DFT results

Crystal  Case  Method  Remark  Hf 4f7/2 binding energy shift relative to the substrate peak [eV]
hydroxylated monoclinic HfO2 (-111) facet with 2.3 terminal OH and 2.3 μ-OH groups per nm²  surface Hf atom (bonded to 6 O, and to O of the adsorbate; 1.6 Å below the adsorbate-free surface's top heavy atom) beside the adsorbed product of the step O-H* + O-Hf(OH)3* → (O)2Hf(OH)2* + H2O (earlier: HfCl4 binds at O-H and loses Cl as HCl, then H2O replaces the grafted group's Cl with OH, releasing HCl (three times)), coverage 0.76 per nm²  HSE06 ΔSCF on r²SCAN+rVV10 geometries  its lab check passed, but had no case like this; the product may have lower forms; less sure for a transition metal in a compound  0.33